Computed values

- Be2Si2P3As (space group C2): N12 (remark: without LO-TO splitting) highest phonon wavenumber at q = 0 (without LO–TO splitting) 650 cm⁻¹
- Bi4SOSe2Cl4 (space group Cm): rVV10 formation energy from the elements -0.86 eV per atom
- TiYO (space group P4/nmm): rSCAN calculated band gap 0.00 eV
- Cu2TiGe (space group P4/mmm): r²SCAN calculated band gap 0.00 eV
- Sc2Cu2S2TeSe (space group Cm): SevenNet-l3i5+D3(BJ) (machine-learned potential) polycrystalline shear modulus in the Voigt-Reuss-Hill approximation 25.32 GPa, polycrystalline Young's modulus (Hill) 66.92 GPa, highest zone-center phonon frequency of the computed cell 297.5 cm⁻¹, ScCuSSe–ScCuSTe mixing energy (C2/m endmembers as reference) 12.25 meV per atom, Poisson's ratio νH in the Hill approximation 0.321, longitudinal wave velocity of the polycrystalline aggregate 4.349 km/s
- PbK6GeSe6 (space group Cm): WC (remark: doubtful) hole effective mass mh* harmonically averaged over directions 0.641 m_e
- monoclinic HfO2 (space group P21/c), at 6 GPa: AM05 calculated band gap 4.24 eV; vs lab value: HfO2 (monoclinic, P21/c) at ambient pressure: band gap = 5.8 eV
- Zn2BeMnO4 (space group I-42m), under uniaxial strain of -1.6% in the [110] direction: HSE06 magnetization M 0.62 μB/atom
- Pd2Co3La (space group Cmmm), under uniaxial strain of -1% in the [010] direction: r²SCAN magnetization M 0.85 μB/atom
- LiNa5O6 (space group R32): HSE06 hole effective mass mh* harmonically averaged over directions 2.873 m_e
- Al3Ga2N5 (space group R3m): PBEsol static relative permittivity 9.2
- SiS2 (space group P3221), at p = 1.5 GPa: r2SCAN-L calculated band gap 2.54 eV
- FeB-type HfSi: WC near-Fermi-level density of states (DOS, window half-width ≈ 0.2 eV) 0.229 states/eV per atom
- GaAgZn2 (space group P4/mmm): HSE06 calculated band gap 0.00 eV
- PCl2Br (space group P1), at the lattice parameters of AsCl2Br: rVV10 lowest ω_opt(Γ) (< 0 if imaginary) 51.97 cm⁻¹
- Pt3RhMo4 (space group Amm2): PBEsol Debye characteristic temperature from elastic data 450.5 K